Calculated properties

formula & symmetry & system & functional & remark & result \\
\hline
reaction H2O* + O* → 2 OH* on Ni/Si-terminated NiSi(010) (axes b < a < c) & - & - & RPBE//rev-vdW-DF2 & - & E_TS − E_IS, with the reactants adsorbed separately as the initial state 0.15 eV \\
hydroxylated bixbyite In2O3(111) with 3.4×10¹⁴ cm⁻² bridging OH groups & - & reaction O-InMe2* + H2O → O-InMe(OH)* + CH4 (co-reactant's ligand exchange; following O-H* + InMe3 → O-InMe2* + CH4; the grafted In is bonded to one O and one OH of the surface), surface supercell of 1.78 nm² & transition-state theory on ωB97M-V//r2SCAN+rVV10 & r2SCAN+rVV10 missed its lab check on barriers; a higher saddle may lie on the way; the barrier may be largely the molecule's release from another site & base-10 logarithm of the rate constant (s⁻¹) at 400 °C, with the adsorbed state as the initial state 1.8 \\
bare molybdenum(110) & - & reaction butanal → C4H7O* + H* (by C-H scission), 1.12 nm² slab cell, gas phase at 10 Pa & transition-state theory on r2SCAN+rVV10 & this method missed its lab check on sticking probabilities; assumes that the H is carried off & log10 of the site-normalised net rate (s⁻¹) at 150 °C, parallel reactions not considered 4.5; log10 of the site-normalised net rate (s⁻¹) at 250 °C, parallel reactions not considered 4.4; log10 of the site-normalised net rate (s⁻¹) at 350 °C, parallel reactions not considered 4.4; log10 of the site-normalised net rate (s⁻¹) at 450 °C, parallel reactions not considered 4.4 \\
gas-phase reaction Y(OEt)3 → YH(OEt)2 + MeCHO & - & - & CCSD(T)//PBE0-D3(BJ) & not checked against measurements & ΔrH(298 K) 243.8 kJ mol⁻¹ \\
perovskite modification of NdInO3 & - & SG Pnma, relaxed to σ_ij = 0, pseudocubic a ≤ b ≤ c, one domain, 0 K, fixed strain & r2SCAN+rVV10 with PBEsol's Born charges and ε∞ & - & total (electronic + ionic) dielectric constant along a 23.6; static κ along the b axis 19.6; static k value in the c direction 19.6 \\
methylated a-SiO2 representing SiOCH, with surface densities of 2.8 nm⁻² for Si-CH3 and 1.4 nm⁻² for OH & - & reaction O-H* + MoOCl4 → O-MoOCl3* + HCl, 1.45 nm² slab cell, gas phase at 10 Pa & transition-state theory on r2SCAN+rVV10 & this method missed its lab check on sticking probabilities; one patch of a glass that a learned potential made; the slab may have a lower form & activation energy for reaction out of the adsorbed state from the Arrhenius equation at 250 °C 0.55 eV; log10 A (s⁻¹), reaction from the adsorbed state, 250 °C 12.6; log k (base 10, k in s⁻¹) for the surface reaction from the adsorbed state at 250 °C 7.3; decadic logarithm of the reverse reaction rate constant, k in s⁻¹, at 250 °C 9.0; base-10 logarithm of the reactive sticking coefficient, 250 °C -3.5 \\
amorphous phase of In-Ga-Zn-O with 2:3:1 cation stoichiometry & - & In atom (neighbours O at 2.08, 2.16, 2.21, 2.21, 2.22 and 2.22 Å; nearest metal In at 3.28 Å; 2.65 Å from the defect) at interstitial H (charge +1; as a hydroxyl; nearest metals Ga at 2.4 Å, In at 2.6 Å, In at 2.9 Å, Zn at 3.0 Å and Ga at 3.1 Å) & LAK ΔSCF on r2SCAN geometries & not checked against measurements; a learned potential made the glass; includes a lasting rearrangement of the glass; without the cell's charged background, about 0.2 eV higher per unit of positive charge & E_B(In 3d) − ⟨E_B(In 3d, defect-free film)⟩ -0.21 eV \\
β-Si3N4 & P63/m & Al on Si's site next to a vacancy of N, charge +1, spin 1/2, on the N site with 3 Si at a mean 1.73 Å, about Cs symmetry, nucleus: Si with 3 N at 1.69 Å, with the most spin, mean of 2 alike & PBEsol on HSE06 geometries & this charge is never the stable one & net spin within the atom's Voronoi cell 0.247 electrons \\
ion-pair production in the gas phase (e + S2Cl2 → SSCl⁺ + Cl⁻ + e) & - & parent molecule: disulfur dichloride & CCSD(T)//ωB97X-D3(BJ) & not checked against measurements & thermochemical threshold at 0 K 7.60 eV \\
gaseous triethylaluminium (AlEt3) & - & Al atom (bonded to 3 C), isolated molecule & HSE06 ΔSCF on r2SCAN+rVV10 geometries & its lab check passed, but lacked some of these elements & Al 2p3/2 chemical shift referenced to the aluminum atom bonded to 3 Cl in the free AlCl3 molecule -3.76 eV \\
gas-phase dissociative ionization e⁻ + SnCl(NMe2)2 → SnCl(NMe2) + NMe2⁺ + 2 e⁻ & - & - & ωB97M-V//ωB97X-D3(BJ) & not checked against measurements; a ground state's spin is unsure; the ion is taken intact, though it has a lower isomer & thermochemical threshold at 0 K 9.47 eV \\
HfZrO4 & Pc & V_Hf, polar orthorhombic phase, Hf and Zr in alternate (001) planes, charge -1, spin 1/2, about C1 symmetry, nucleus: Zr with 7 O at 2.04 to 2.29 Å, 5.12 Å from the atom with the most spin & DD-PBE0 on HSE06 geometries & the state is in doubt; the isotropic part lacks core polarization & ⁹¹Zr anisotropic hyperfine coupling constant b (A∥ = a + 2b) -0.09 MHz \\
C54 TiSi2 & Fddd & W on Ti's site & RPBE & not checked against measurements & defect relaxation volume -3.2 Å³; slope of the defect formation energy versus biaxial strain in the (001) plane (tensile positive) 41 meV/%; slope of defect formation energy vs. axial tensile strain, uniaxial stress in the [100] direction 18 meV/% \\
hydrogenated a-SiC containing 42 atom % H (Si40C44H60 supercell) & - & reaction Si-Si + H2 → Si-H + H-Si of one molecule with one Si-Si bond, typical-bond average, N = 3 & PBE0-D3(BJ) on r2SCAN+rVV10 geometries & barely checked against measurements; the glass is a bond-switching model; probably about 0.2 eV too low, to judge by coupled cluster on molecules; at some sites a higher saddle may lie on the way; at some sites the search may have missed a lower form & E_TS (vs. free gas + empty glass) 3.02 eV \\
amorphous phase of In-Ga-Zn-O with 2:1:1 cation stoichiometry & - & O atom (bonded to 3 Ga; 2.00 Å from the defect) at interstitial H (charge +1; as a hydroxyl; nearest metals In at 2.6 Å, Ga at 2.6 Å, In at 2.7 Å, Ga at 2.8 Å and In at 2.8 Å) & HSE06 on r2SCAN geometries & such values missed their lab check; a learned potential made the glass; the sign means little, as η is near 1 & nuclear quadrupole coupling constant C_Q of ¹⁷O 4.22 MHz \\
dimerized Si(100)-(2×1) surface saturated with one H atom per dimer atom & - & reaction Si-H* + Ru(PhEt)(Et-chd) → Si-Ru(Et-chd)(PhEt·H)* (Ru(PhEt)(Et-chd) = (1-ethyl-1,4-cyclohexadiene)(ethylbenzene)ruthenium), 1.18 nm² slab cell, gas phase at 10 Pa & transition-state theory on optB88-vdW//r2SCAN+rVV10 & r2SCAN+rVV10 missed its lab check on sticking probabilities; a higher saddle may lie on the way; a lower path may exist; crowded by its periodic images; the path runs on past a lower product; the product can fall back, so it assumes a further step that takes 1 s; with estimated vibrations & log10 of the site-normalised net rate (s⁻¹) at 150 °C, parallel reactions not considered -17.7; log10 of the site-normalised net rate (s⁻¹) at 250 °C, parallel reactions not considered -17.6; log10 of the site-normalised net rate (s⁻¹) at 350 °C, parallel reactions not considered -17.5; log10 of the site-normalised net rate (s⁻¹) at 450 °C, parallel reactions not considered -17.4 \\
Al & Fm-3m & substitutional Cr on the Al site at the (111) intrinsic stacking fault & r²SCAN & this method missed its lab check; the reference site may not be converged & Δγ per 1% of sites (dilute random solution estimate) 1.1 mJ/m² \\
Al0.75Sc0.25N, layered hexagonal, buckling suppressed by constraint, La dopant on 16.7% of cation sites & - & wz (0001) in-plane lattice, ε_∥ = +1%, 1 SQS, Al28Sc12La8N48 & LDA & not checked against measurements & lattice constant a 3.373 Å; c 4.677 Å \\
aqueous conversion of [Mn(C3H4N2)(H2O)5]²⁺ (octahedral, sextet, ligand bound by 1 ring N, protonated at ring N) to [Mn(C3H4N2)(H2O)6]²⁺ (pentagonal bipyramidal, sextet, ligand bound by 1 ring N, protonated at ring N) & - & balanced by liquid water; ligand, in any protonation state: pyrazole & ωB97M-V/SMD//B3LYP-D4 with no outer waters & not checked against measurements & change in standard Gibbs free energy at 25 °C 23.8 kJ mol⁻¹ \\
a-InGaZnO4 obtained at a quenching rate of 3 K ps⁻¹ & - & O atom (bonded to 3 In and 1 Ga; 3.86 Å from the defect) at an O vacancy (charge 0; the missing O was bonded to 2 In, 1 Ga and 1 Zn; nearest metals Zn at 1.5 Å, In at 1.9 Å, Ga at 2.1 Å, In at 3.0 Å and Ga at 3.6 Å) & LAK on r2SCAN geometries & such values missed their lab check; a learned potential made the glass; includes a lasting rearrangement of the glass & nuclear quadrupole coupling constant C_Q of ¹⁷O -2.30 MHz \\
[Cu(H2O)4]⁺(aq) + CHN4⁻(aq) ⇌ [Cu(CHN4)(H2O)2](aq) + 2 H2O & - & ligand, in any protonation state: tetrazolate & r2SCAN-D4/SMD//B3LYP-D4 with no outer waters & the same calculation in ωB97M-V/SMD missed its lab check; the method's mean absolute error on like measurements is 8.8 log units; a structure keeps a stray imaginary mode & log₁₀ K_bind (25 °C) 11.0 \\
amorphous phase of In-Ga-Zn-O with 2:2:1 cation stoichiometry & - & O atom (bonded to 2 In and 2 Zn; to 3 In and 1 Zn without the defect; 2.51 Å from the defect) at interstitial H (charge -1; as H on metal; nearest metals Zn at 1.9 Å, In at 1.9 Å, In at 2.1 Å, In at 3.2 Å and In at 3.3 Å) & LAK on r2SCAN geometries & such values missed their lab check; a learned potential made the glass; usually not the lowest form at this charge & nuclear quadrupole coupling constant C_Q of ¹⁷O 3.22 MHz \\
gas-phase dissociative electron attachment e⁻ + GeCl3(NEt2) → GeCl2(NEt2)⁻ + Cl & - & - & PBE0-D3(BJ)//ωB97X-D3(BJ) & not checked against measurements & thermochemical threshold at 0 K 0.80 eV \\
beta-SiC & - & V_Si–V_C complex, 3C polytype, charge +1, spin 3/2, about C3v symmetry, nucleus: Si with 4 C at 1.88 to 1.89 Å, 4.61 Å from the atom with the most spin, mean of 6 alike & HSE06 & a state with opposed spins is lower; not HSE06's ground state & net spin within the atom's Voronoi cell 0.007 electrons; PAW-sphere s spin population of the atom 0.001 electrons; p-orbital spin population in the atom's PAW sphere 0.003 electrons; d-orbital spin population in the atom's PAW sphere 0.001 electrons \\